Calculated properties

Formula; Space group; Case; Method; Remark; Result; experiment
CoMoSi(001); #62; 10.4 Å film; PET-OMat-S (machine-learned potential); -; γ_surf 2.88 J m⁻²; -
C2TaTi; #123; zirconium atom occupying a tantalum lattice site, 1 in 8; PET-OMAD-S (machine-learned potential); -; ΔE_sub -0.13 eV; -
wurtzite zinc sulfide(10-10); -; 13.3 Å film; GGA-PBE; -; valence band maximum below the vacuum level 6.01 eV; ZnS (phase not stated): ionisation energy = 7.6 eV
Rb2SnI6; Fm-3m; -; MACE-MPA-0 (machine-learned potential); -; ω_max(Γ) of the simulation cell 148.7 1/cm; -
Ga2Y(11-20); #191; 10.6 Å film; GGA-PBE; doubtful; density of states within about 0.2 eV of the Fermi energy 0.717 states/eV per atom; -
cadmium germanium phosphide (CdGeP2); #160; aluminum atom occupying a germanium lattice site, 1 in 7; GGA-PBEsol; -; "length of lattice vector a 3.977 Å; lattice constant c 19.77 Å; average distance from the dopant site to its 4 nearest neighbors 2.433 Å; lattice volume change on a per-atom basis -0.667 %"; -
alpha-GaHO2(010); #62; 4.5 Å film; revTPSS; -; electron affinity 5.44 eV; -
NZr2(001); #136; 6.5 Å film; GGA-PBEsol; -; vacuum work function 3.12 eV; -
potassium thioantimonate (K3SbS4); #217; (001) surface plane, 11.5 Å film; PET-OMAD-S (machine-learned potential); -; γ_surf 0.23 J m⁻²; -
SnSiGe2; R3m; neutral Si vacancy, 28-atom cell, from the pure elements; GGA-PBE; doubtful: it includes the strain energy of another functional's geometry; E_f 0.29 eV; -
CHf2O; #166; -; GGA-PBE; -; mean atomic volume 12.4 Å³ per atom; -
AlAs3In2; #119; -; GGA-PBEsol; -; mean atomic volume 26.2 Å³ per atom; -
tantalum disilicide (TaSi2); #153; -; r²SCAN; -; "length of lattice vector a 4.781 Å; lattice constant c 6.560 Å"; -
HfSi2Ti; #26; -; GGA-PBE; -; density of states within about 0.4 eV of the Fermi energy 0.366 states/eV per atom; -
Ga8Se5S3; P3m1; Fe substituting for Ga (site 7 of 8), 1 in 24; PBE+D3(BJ); -; "length of lattice vector a 3.722 Å; lattice constant c 31.18 Å; average distance from the dopant site to its 4 nearest neighbors 2.397 Å; lattice volume change on a per-atom basis -0.671 %"; -
CLi4SrTe(11-20); #160; 6.4 Å film; GGA-PBE; -; "mean nearest-neighbor separation 2.333 Å; slab thickness between the outermost nuclei 5.861 Å; separation of the closest pair of atoms 1.983 Å"; -
La5O9Y; #8; -; GGA-PBEsol; -; "length of lattice vector a 13.69 Å; length of lattice vector b 3.881 Å; lattice constant c 8.993 Å"; -
O4RuTi; #113; neutral ruthenium-site vacancy, 24-atom cell; r²SCAN; -; "mean outward NN displacement Δr around the defect 0.134 Å; greatest distance moved by any host atom 0.200 Å"; -
BiSb3Se2Te4; #6; 2D sheet, 2 layers; PBE+D3(BJ); -; valence band maximum below the vacuum level 4.79 eV; -
Ge2IrNi(100); #31; 5.4 Å film; LDA; -; density of states within about 0.2 eV of the Fermi energy 0.508 states/eV per atom; -
GaInPSb; #160; neutral gallium on the indium site, under -0.75% of biaxial strain in the (0001) plane (on the ordered crystal's own axes), 28-atom cell; GGA-PBEsol; -; calculated electronic gap between occupied and empty levels 0.000 eV; -
HfO4Sn(100); #65; 6.8 Å film; GGA-PBEsol; -; calculated minimum direct energy gap 1.825 eV; -
Cu; Fm-3m; (001) surface, 5.5 Å film; r²SCAN; -; vacuum work function 4.64 eV; work function = 4.6 eV (single crystal, (001) face)
AsGa2N(11-20); #156; 3.6 Å film; LDA; -; electron affinity 3.41 eV; -